Pb6SnPTe6 (P1), close pair
functional: rev-vdW-DF2
remark: doubtful: it includes the strain energy of another functional's geometry
pair interaction energy (negative = attractive): 0.297 eV

Bi6O3GeS5 (Cmme), middle pair
functional: DFT-LDA
remark: doubtful: it includes the strain energy of another functional's geometry
pair interaction energy (negative = attractive): -0.487 eV

Sc14Hf14Ir19Pd2 (P-1), middle pair
functional: DFT (PBEsol)
remark: doubtful: the cells may differ in a second way, such as a distortion that only some of them made, so their differences needn't come from the stated change
pair interaction energy (negative = attractive): 0.044 eV

Nb2Sn4S6Se5Cl (P3m1), far pair
functional: r2SCAN+D3(BJ)
pair interaction energy (negative = attractive): 0.198 eV

Co5 Ir1 Pd6 (P3m1), middle pair
functional: BEEF-vdW
remark: doubtful: it includes the strain energy of another functional's geometry
pair interaction energy (negative = attractive): 0.049 eV

Cd2Al7GeAs8S2 (Pm), close pair
functional: HSE06 hybrid DFT
remark: doubtful: it includes the strain energy of another functional's geometry
pair interaction energy (negative = attractive): -0.001 eV

Hf1 O8 Pb5 (P1), middle pair
functional: r2SCAN meta-GGA
remark: doubtful: the reference from which the result counts may be unsound
pair interaction energy (negative = attractive): 2.388 eV

Al6 As5 Be1 P2 (C2), well-separated dopants
functional: PET-OMAD-S (machine-learned potential)
pair interaction energy (negative = attractive): 0.048 eV

Fe3 Nb3 O11 S1 (P1), middle pair
functional: DFT (PBEsol)
remark: not the ground state; doubtful: the cells may differ in a second way, such as a distortion that only some of them made, so their differences needn't come from the stated change
pair interaction energy (negative = attractive): 0.812 eV

Al5 B20 C2 N23 (P1), well-separated dopants
functional: MS-PBEl
remark: doubtful: it includes the strain energy of another functional's geometry
pair interaction energy (negative = attractive): -0.163 eV

Cl2 Nb3 S16 Te6 W9 (Cm), well-separated dopants
functional: PET-OMAD-S (machine-learned potential)
remark: doubtful: it includes the strain energy of another functional's geometry
pair interaction energy (negative = attractive): -1.195 eV

As1 Pt4 S6 Se5 Zr2 (Cm), well-separated dopants
functional: HSE06+D3(BJ)
remark: doubtful: it includes the strain energy of another functional's geometry
pair interaction energy (negative = attractive): 1.769 eV

Li3 N1 O8 Ta3 (P1), middle pair
functional: r2SCAN meta-GGA
remark: doubtful: the reference from which the result counts may be unsound
pair interaction energy (negative = attractive): -1.009 eV

In2Ta2CO7 (P1), middle pair
functional: r2SCAN+D3(BJ)
remark: doubtful: it includes the strain energy of another functional's geometry
pair interaction energy (negative = attractive): -0.098 eV

Al2 In5 Sb6 Si1 (P1), well-separated dopants
functional: HSE06 hybrid DFT
remark: doubtful: it includes the strain energy of another functional's geometry
pair interaction energy (negative = attractive): 0.124 eV

Zr6Ni2Si5Ge (P1), middle pair
functional: HSE06 hybrid DFT
remark: doubtful: it includes the strain energy of another functional's geometry
pair interaction energy (negative = attractive): 0.089 eV